Calculated properties

compound & symmetry & method & net magnetic moment [μB per atom] \\
\hline
cubic Br$_{24}$GeH$_{32}$N$_8$Te$_3$ & Pm$\bar{3}$m & HSE06+D3 & 0.00 \\